bare amorphous InGaZnO4, C atom (in C6H18N3Si; bonded to 3 H and N; C-N 1.48 Å) of reacted SiH(NMe2)3 (split into C6H18N3Si (on O and Zn) and H (on Ga)), coverage 0.86 per nm² by r²SCAN ΔSCF on r²SCAN+rVV10 geometries (remark: its lab check passed, but had no case like this; one small patch, and a learned potential made the glass; other products may be lower) => C 1s XPS binding energy referred to the vacuum level of the surface before adsorption and calibrated to a single measured peak 291.88 eV